* AsSe4Y5 [Immm]: a learned potential, at 300 K with vibrations, on a structure that the potential relaxed and DFT didn't MLIP atomic volume at 300 K with phonon contributions 23.60 Å3/atom
* Ga2SSi [I-42d]: r2SCAN meta-GGA r2SCAN high-frequency relative permittivity 10.18
* δ-tungsten trioxide: derived from HSE06, and from the study of self-trapping (r2SCAN+rVV10, with the carrier's self-interaction removed), with any spin-orbit correction calculated bandgap with any SOC correction, minus the depth of the hole polaron level 1.75 eV
* Cs2S6Sb2Sn [P-3]: r2SCAN meta-GGA volume per atom 30.9 Å3/atom
* Br4NbRbS [C2], (1 1 -1) surface plane: r2SCAN meta-GGA γ_surf 0.09 J/m^2
* N40SZr35 [P1], without spin polarization: r2SCAN meta-GGA volume per atom 12.6 Å3/atom
* ZnGa [Cmcm], interstitial N: r2SCAN meta-GGA N binding energy (one added atom) -0.73 eV, relaxation volume of one N interstitial 13.9 Å^3, net spin moment change of the simulation cell after inserting one nitrogen atom 0.00 Bohr magnetons
* ordered Hg0.4Cd0.4Zn0.2Te [I-4m2]: HSE06 hybrid DFT calculated minimum vertical gap between the valence and conduction bands 0.81 eV, calculated E_gap with SO coupling 0.52 eV